First-principles data

PBEsol run on AlGa3Ge2Rb4Si2 (space group Imm2), uniaxial strain ∥ [001]: +1.6% finished: energy relative to the unstrained cell = 2.121 meV/atom, uniaxial stress, positive in tension = 1.444 GPa
HSE06 run on Ag2Au (space group I4/mmm), +3% equibiaxial strain in (001) (remark: doubtful) finished: energy relative to the unstrained cell = 10.33 meV/atom
PBEsol run on GeLu2MgO6 (space group R3), +2.4% equibiaxial strain in (0001) finished: energy relative to the unstrained cell = 14.46 meV/atom, mean in-plane stress, positive in tension = 8.519 GPa
PET-MAD-S 1.6 (machine-learned potential) run on LiNbO3-type ZnSnO3 (space group R3c), +1.5% uniaxial strain along [1-100] finished: energy relative to the unstrained cell = 1.839 meV/atom, uniaxial stress, positive in tension = 3.488 GPa
HSE06 run on SrCuO2 (space group Cmcm), -1% biaxial strain in the (010) plane finished: energy relative to the unstrained cell = 1.379 meV/atom, mean in-plane stress, positive in tension = -1.576 GPa
PET-OMat-S (machine-learned potential) run on As2Ga6InP5 (space group R3m), uniaxial strain ∥ [11-20]: -2.25% finished: energy relative to the unstrained cell = 3.967 meV/atom, uniaxial stress, positive in tension = -2.521 GPa
PBEsol run on In2O3 (space group R-3), +0.75% shear strain between [11-20] and [1-100] finished: energy relative to the unstrained cell = 0.173 meV/atom, shear stress = 0.548 GPa
SevenNet-l3i5 (machine-learned potential) run on Pb5S3Se2 (space group R-3m), uniaxial strain ∥ [0001]: -4.5% finished: energy relative to the unstrained cell = 7.071 meV/atom, uniaxial stress, positive in tension = -1.702 GPa
PBEsol run on AgInSe4Zn2 (space group I-42m), -4.5% (001) biaxial strain, out-of-plane dimension fixed finished: energy relative to the unstrained cell = 43.83 meV/atom, mean in-plane stress, positive in tension = -6.991 GPa
HSE06 run on FeNiP (space group P-62m), [11-20], [0001] shear strain component = +5.4% (remark: doubtful) finished: energy relative to the unstrained cell = 6.440 meV/atom, shear stress = 3.244 GPa
r2SCAN run on WSe3 (space group Im-3), -2% biaxial strain in the (001) plane finished: energy relative to the unstrained cell = 11.27 meV/atom, mean in-plane stress, positive in tension = -4.348 GPa
LDA run on tetragonal S2Si, +1.6% (110) biaxial strain, out-of-plane dimension fixed finished: energy relative to the unstrained cell = 2.968 meV/atom, mean in-plane stress, positive in tension = 1.389 GPa